Calculated properties

| compound | case | method | remark | molybdenum 3d5/2 electron binding energy below the Fermi level after calibration against a single experimental peak [eV] | Mo 3d5/2 chemical shift referenced to the substrate's own Mo 3d5/2 line [eV] |
|---|---|---|---|---|---|
| bare Mo(110) | surface Mo atom (bonded to 10 Mo, and to Si of the adsorbate; level with the adsorbate-free surface's top heavy atom) beside reacted SiH2Cl2 (split into SiH2 (on Mo) and 2 × Cl (on Mo)), coverage 0.89 per nm² | PBEsol ΔSCF on r2SCAN+rVV10 geometries | its lab check passed, but had no case like this; other products may be lower | 227.55 | -0.34 |